Computed values

[rev-vdW-DF2] α-cristobalite SiO2(101) surface with 4.9 single silanol groups per nm², band of the rock of CH3 bonded to Si (the highest in wavenumber of 3 such; 3 modes per cell) at the reacting site before the step O-SiMe3* + InMe3 → O-InMe2* + SiMe4 (earlier: SiMe3(NMe2) binds at O-H and loses NMe2 as HNMe2), computational cell 1.6 nm² in area (remark: not checked against measurements): infrared intensity (per cell, field normal to the surface) = 37 km/mol